Simulation summary

crystal	space group	system	theory	remark	result
monoclinic hafnium dioxide	-	substitutional titanium impurity at the hafnium site, net spin 1 μB at charge +1 and 0 μB at charge 0	DD-r2SCAN + one-dimensional multiphonon theory with HSE06 coupling	the carrier changes its orbital on the way; the host also self-traps holes; from an extrapolated curve; near or past the s-wave limit, so it only shows fast capture; such values missed their lab check badly, and real capture can be far faster	direct nonradiative multiphonon hole capture cross section at T = 300 K, initial charge state 0 2.3e-14 cm²
c-silicon	-	single vacancy, net spin 0 μB at charge 0 and 1 μB at charge -1	DD-r2SCAN + one-dimensional multiphonon theory with HSE06 coupling	the spin is unsure; a lower electronic state was found; from an extrapolated curve; such values missed their lab check badly, and real capture can be far faster	σn (direct multiphonon, 300 K, q = 0) 3.8e-16 cm²
β-silicon nitride	-	substitutional selenium impurity at the nitrogen site, on the N site with 3 Si neighbours at a mean 1.73 Å, net spin 0 μB at charge +1 and 1 μB at charge 0, in a metastable form at charge +1	DD-r2SCAN + one-dimensional multiphonon theory with HSE06 coupling	one charge is never the lowest (negative U); one vibration describes it poorly; from an extrapolated curve; near or past the s-wave limit, so it only shows fast capture; such values missed their lab check badly, and real capture can be far faster	σn (direct multiphonon, 300 K, q = +1) 3.5e-13 cm²
wurtzite gallium(III) nitride	P63mc, No. 186	nitrogen self-interstitial, net spin 2 μB at charge +1 and 1 μB at charge 0	HSE06 + one-dimensional multiphonon theory	from an extrapolated curve; other routes probably dominate; such values missed their lab check badly, and real capture can be far faster	σn (direct multiphonon, 300 K, q = +1) 8.2e-16 cm²; σn (direct multiphonon, 150 K, q = +1) 1.2e-15 cm²; σn (direct multiphonon, 450 K, q = +1) 6.7e-16 cm²; electron trapping coefficient at 300 K via direct multiphonon emission, trap charge state +1 prior to capture 2.1e-08 cm³/s; thermal activation energy of σn near 300 K, electron capture at q = +1 -0.01 eV
Si2N2O	Cmc21	vacancy of N, net spin 1 μB at charge 0 and 0 μB at charge -1	r2SCAN + one-dimensional multiphonon theory with HSE06 coupling	the same atoms are lower as another defect; such values missed their lab check badly, and real capture can be far faster	σn (direct multiphonon, 300 K, q = 0) 2.6e-18 cm²
IGZO (InGaZnO4)	P2/m, No. 10	substitutional nitrogen impurity at the oxygen site, with its cations ordered, on the O site with 3 In + 1 Zn neighbours at a mean 2.12 Å, net spin 0 μB at charge +5 and 1 μB at charge +4	HSE06 + one-dimensional multiphonon theory	it has rearranged away from the named sites; an unsure charge correction; from an extrapolated curve; other routes probably dominate; depends on where the coupling is taken; such values missed their lab check badly, and real capture can be far faster	σn (direct multiphonon, 300 K, q = +5) 2.9e-17 cm²; σn (direct multiphonon, 150 K, q = +5) 5.9e-18 cm²; σn (direct multiphonon, 450 K, q = +5) 9.2e-17 cm²; electron trapping coefficient at 300 K via direct multiphonon emission, trap charge state +5 prior to capture 6.7e-10 cm³/s; thermal activation energy of σn near 300 K, electron capture at q = +5 0.08 eV
α-quartz silicon dioxide	-	oxygen vacancy, net spin 0 μB at charge 0 and 1 μB at charge -1	r2SCAN + one-dimensional multiphonon theory with HSE06 coupling	the same atoms are lower as another defect; one charge would lose its carrier to a band; from an extrapolated curve; such values missed their lab check badly, and real capture can be far faster	σn (direct multiphonon, 300 K, q = 0) 1.2e-24 cm²
zinc-blende SiGe	F-43m	vacancy of Si, an ordered alloy, net spin 2 μB at charge 0 and 3 μB at charge -1, in a metastable form at charge 0	r2SCAN + one-dimensional multiphonon theory with HSE06 coupling	the spin is unsure; from an extrapolated curve; other routes probably dominate; such values missed their lab check badly, and real capture can be far faster	σn (direct multiphonon, 300 K, q = 0) 9.7e-24 cm²; direct nonradiative multiphonon hole capture cross section at T = 300 K, initial charge state -1 9.9e-18 cm²
β-gallia	C2/m, No. 12	nitrogen interstitial, net spin 0 μB at charge +3 and 1 μB at charge +2, in a metastable form at charge +3	HSE06 + one-dimensional multiphonon theory	the same atoms are lower as another defect; from an extrapolated curve; other routes probably dominate; depends on where the coupling is taken; such values missed their lab check badly, and real capture can be far faster	σn (direct multiphonon, 300 K, q = +3) 5.4e-17 cm²; σn (direct multiphonon, 150 K, q = +3) 1.7e-17 cm²; σn (direct multiphonon, 450 K, q = +3) 1.6e-16 cm²; electron trapping coefficient at 300 K via direct multiphonon emission, trap charge state +3 prior to capture 1.2e-09 cm³/s; thermal activation energy of σn near 300 K, electron capture at q = +3 0.07 eV
4H-silicon carbide	-	titanium interstitial, net spin 0 μB at charge +4 and 1 μB at charge +3	HISS + one-dimensional multiphonon theory with HSE06 coupling	an unsure charge correction; the carrier changes its orbital on the way; the repulsion is overstated; depends on where the coupling is taken; such values missed their lab check badly, and real capture can be far faster	direct nonradiative multiphonon hole capture cross section at T = 300 K, initial charge state +3 1.1e-22 cm²
B4 zinc(II) oxide	-	substitutional manganese impurity at the zinc site, net spin 3 μB at charge +2 and 4 μB at charge +1	HSE06 + one-dimensional multiphonon theory	from an extrapolated curve; other routes probably dominate; such values missed their lab check badly, and real capture can be far faster	σn (direct multiphonon, 300 K, q = +2) 3.2e-20 cm²; σn (direct multiphonon, 150 K, q = +2) 2.2e-20 cm²; σn (direct multiphonon, 450 K, q = +2) 6.3e-20 cm²; electron trapping coefficient at 300 K via direct multiphonon emission, trap charge state +2 prior to capture 7.5e-13 cm³/s; thermal activation energy of σn near 300 K, electron capture at q = +2 0.04 eV
zinc-blende GaAs	F-43m	Ru on Ga's site, net spin 0 μB at charge +1 and 1 μB at charge 0	DD-r2SCAN + one-dimensional multiphonon theory with HSE06 coupling	from an extrapolated curve; other routes probably dominate; such values missed their lab check badly, and real capture can be far faster	σn (direct multiphonon, 300 K, q = +1) 1.5e-21 cm²
m-zirconium oxide	-	substitutional osmium impurity at the zirconium site, net spin 3 μB at charge +1 and 2 μB at charge 0	r2SCAN + one-dimensional multiphonon theory with HSE06 coupling	the host also self-traps holes; other routes probably dominate; such values missed their lab check badly, and real capture can be far faster	direct nonradiative multiphonon hole capture cross section at T = 300 K, initial charge state 0 3.1e-21 cm²
zinc-blende gallium(III) phosphide	-	complex formed by a substitutional zinc impurity at the gallium site and a substitutional oxygen impurity at the phosphorus site, net spin 1 μB at charge -1 and 0 μB at charge -2	DD-r2SCAN + one-dimensional multiphonon theory with HSE06 coupling	one charge is never the lowest (negative U); the pair isn't bound at some charges; one vibration describes it poorly; from an extrapolated curve; other routes probably dominate; such values missed their lab check badly, and real capture can be far faster	direct nonradiative multiphonon hole capture cross section at T = 300 K, initial charge state -2 1.3e-19 cm²
diamond-cubic Ge	Fd-3m	Hg on Ge's site, net spin 1 μB at charge -1 and 0 μB at charge -2	r2SCAN + one-dimensional multiphonon theory with HSE06 coupling	the carrier changes its orbital on the way; depends on the cell's size; other routes probably dominate; such values missed their lab check badly, and real capture can be far faster	σn (direct multiphonon, 300 K, q = -1) 3.6e-20 cm²
CuAu-type In0.5Ga0.5As	-	antisite gallium on the arsenic sublattice, net spin 0 μB at charge 0 and 1 μB at charge -1	DD-r2SCAN + one-dimensional multiphonon theory with HSE06 coupling	from an extrapolated curve; other routes probably dominate; such values missed their lab check badly, and real capture can be far faster	direct nonradiative multiphonon hole capture cross section at T = 300 K, initial charge state -1 1.6e-16 cm²
ordered Hf0.5Zr0.5O2	Pc, No. 7	substitutional tungsten impurity at the hafnium site, net spin 0 μB at charge +2 and 1 μB at charge +1	HISS + one-dimensional multiphonon theory with HSE06 coupling	from an extrapolated curve; other routes probably dominate; such values missed their lab check badly, and real capture can be far faster	σn (direct multiphonon, 300 K, q = +2) 1.7e-23 cm²